DFT results

We ran PET-MAD-S 1.6 (machine-learned potential) on Zn substituting for Al (site 2 of 3) in InGaAl3N5 in Cm (1 in 9) and found that its substitution energy is 3.97 eV.
We ran SOGGA on Pt-site Al (Al_Pt) in BaPt4Ge12 in #204 (1 in 8) (remark: doubtful: it includes the strain energy of another functional's geometry) and found that its substitution energy is 1.53 eV.
When Te-site Bi (Bi_Te) (site 3 of 3) in CdZn3SeTe3 in #160 (1 in 12) is calculated with DFT-r2SCAN, the substitution energy is 2.06 eV.
When Sb-site As (As_Sb) (4-fold site) in BaPd2Sb2 in #129 (1 in 12) is calculated with optB88-vdW (remark: doubtful: it includes the strain energy of another functional's geometry), the substitution energy is -0.09 eV.
We ran DFT-HSE06 on N-site O (O_N) (site 1 of 3) in Mg2TiSiN4 in #31 (1 in 16) and found that its substitution energy is -1.96 eV.
When Cu substituting for Au in Mg4La2PdAu in Amm2 (1 in 4) is calculated with AM05 (remark: doubtful: it includes the strain energy of another functional's geometry), the substitution energy is 1.40 eV.
We ran r2SCAN+D3(BJ)-ATM on Sb substituting for Ir in Ca4IrO6 in R-3c (1 in 4) (remark: doubtful: it includes the strain energy of another functional's geometry) and found that its substitution energy is -2.36 eV.
We ran r2SCAN+SOC on Al-site Ga (Ga_Al) in Y4AlS3 in #65 (1 in 4) (remark: doubtful: it includes the strain energy of another functional's geometry) and found that its substitution energy is -1.11 eV.